With DFT-r2SCAN, we obtain for the Mg-Pt-Cu compound Mg4Pt2Cu (R-3m, #166) a shear modulus of 29.4 GPa, a Young's modulus (Y) of 79.6 GPa, a Poisson ratio of 0.35, a crystal density of 7.58 g/cm3, a bulk modulus of 89.5 GPa and a universal anisotropy index (5G_V/G_R + K_V/K_R − 6) of 0.57.

With DFT-r2SCAN, we obtain for ZnGaAlF6 (zinc gallium aluminum fluoride) (P312, #149) an average net Bader charge per Zn atom of 1.52 e, an average net Bader charge per Ga atom of 0.95 e, an average net Bader charge per Al atom of 2.63 e and an average net Bader charge per F atom of -0.85 e.

Calculations on YPtCuSn2 (I-4m2) with DFT-r2SCAN yield a plasma frequency of 5.35 eV, an rms Fermi velocity ⟨v_F²⟩^(1/2) of 8.19 ×10⁵ m/s, a figure of merit ρ_0λ of 14.5 ×10⁻¹⁶ Ω m², a lowest plasma frequency ω_p of 4.73 eV, a maximum plasma frequency of 6.43 eV and a figure of merit ρλ along the optimal transport axis of 10.1 ×10⁻¹⁶ Ω m².

With r²SCAN+rVV10, we obtain for Co(NH3)6(SeCN)Cl2 (C2/m, #12) an E(VB) − E(VB−1) of 0.01 eV.

Calculations on the Cr-Zn-Ga compound Cr2Zn9Ga3 (P-3m1, #164) with r²SCAN with spin–orbit coupling yield an anisotropy constant K of 0.13 MJ/m³ and a magnetic anisotropy energy (MAE) of 0.089 meV per magnetic atom.

Calculations on V2O5 (vanadium oxide) (P-1, #2) with DFT-r2SCAN yield a conduction-band effective mass of 2.90 m_0.

Calculations on BaCu6Ge2 (barium copper germanide) (P4/mmm, #123) with DFT-r2SCAN yield an unscreened free-electron (Drude) plasma energy of 5.15 eV, a lowest unscreened intraband plasma energy over electric-field directions of 3.34 eV, a lowest bulk plasmon energy of 12.44 eV, a quasi-static Q_LSPR (−ε_1/ε_2) at 633 nm of 0.62, a solar-weighted absorptance of an optically thick sample of 34 % and a visible light transmittance of a 10 nm film of 34 %.

Calculations on Ag2Zn2Cl7 (silver zinc chloride) (C2/m, #12) with r²SCAN+rVV10 yield a nearest-neighbour Zn–Cl distance of 2.23 Å and a nearest-neighbour Ag–Cl distance of 2.52 Å.

Calculations on LaRuGeSi (P2_1/m, #11) with DFT-r2SCAN yield a second-order elastic constant C46 of -4.5 GPa.

Calculations on the Sc-Mg-Cu compound Sc5MgCu4 (P4/mmm, #123) with DFT-r2SCAN yield a formation energy per atom of -0.22 eV/atom.

With r²SCAN+rVV10, we obtain for Ag3GeTe4 (I-42m, #121) an interband ε_2 averaged over 800–2500 nm of 7.7.

With DFT-r2SCAN, we obtain for MoNi6Al (P4/mmm) a reflectance at a wavelength of 450 nm of 65 %, a reflectance at a wavelength of 550 nm of 67 %, a reflectance at a wavelength of 633 nm of 68 % and a reflectance at a wavelength of 650 nm of 69 %.

Calculations on Mg2AuInSe4 (I-42m) with r²SCAN+rVV10 yield an In quadrupolar coupling magnitude of 30.7 MHz, a highest In NQR frequency of 5.11 MHz, a V_zz at the Se nucleus of 14.8 ×10²¹ V/m² and an EFG asymmetry parameter η at the Se site of 0.57.

With DFT-r2SCAN, we obtain for AgAlGeO4 (I-4) a conduction-band effective mass of 0.41 m_0.

With r²SCAN shifted to the HSE06 gap, we obtain for Cu3NbSe2S2 (Cmm2, #35) a calculated optical absorption onset relative to E_g of 0.62 eV, a threshold energy for direct absorption of 10 per micrometer of 3.10 eV, an absorption coefficient at 589 nm from direct transitions of 0.00 per μm and an ideal PCE at 0.5 μm absorber thickness (direct transitions only) of 4.2 %.

With r²SCAN+rVV10, we obtain for C10H2Cl4F3NO2 (P-1) an avg. Bader vol. (C) of 7.5 Å^3, an avg. Bader vol. (H) of 5.5 Å^3, an avg. Bader vol. (O) of 17.8 Å^3, an avg. Bader vol. (N) of 11.2 Å^3, an avg. Bader vol. (Cl) of 27.7 Å^3 and an avg. Bader vol. (F) of 15.3 Å^3.

With DFT-r2SCAN, we obtain for Y3IrGa3Ge2 (yttrium iridium gallium germanide) (P-62m, #189) a colour parameter L* of 76, a color coordinate a* of 4, a b* of -4 and a CIELAB chroma of 5.

Calculations on CaCu5-type ThFe5 with DFT-r2SCAN yield a formation energy per atom of 0.02 eV/atom.

Calculations on SrAu2S2 (strontium gold sulfide) (I4_1/amd, #141) with r²SCAN+rVV10 yield an effective hole mass parallel to the ab plane of 0.46 m_0 and an effective hole mass along the crystallographic c axis of 2.2 m_0.

Calculations on Sc3AuN (R-3c) with DFT-r2SCAN yield a calculated E_gap of 0.00 eV.

With DFT-r2SCAN, we obtain for Sr2Cu3Si5 (Ibam) a nearest-neighbour Cu–Si distance of 2.43 Å and a nearest-neighbour Sr–Si distance of 3.13 Å.

Calculations on the Pt-In-Bi compound Pt5InBi (P4/mmm, #123) with DFT-r2SCAN yield a Bi quadrupolar coupling magnitude of 109 MHz and a highest Bi NQR frequency of 18.1 MHz.

Calculations on Ag2NiI4 (silver nickel iodide) (Fmm2, #42) with DFT-HSE06 yield a largest unsigned sphere-projected magnetic moment among nickel sites of 1.60 μ_B.

Calculations on Rb3Tm2BiS6 (C2/m) with r²SCAN+rVV10 shifted to the HSE06 gap (remark: 4f levels left out) yield a threshold energy for direct absorption of 1 per micrometer of 3.90 eV, a calculated optical absorption onset relative to E_g of 0.35 eV, a threshold energy for direct absorption of 10 per micrometer of 3.97 eV, an absorption coefficient at 589 nm from direct transitions of 0.00 per μm and an ideal PCE at 0.5 μm absorber thickness (direct transitions only) of 0.1 %.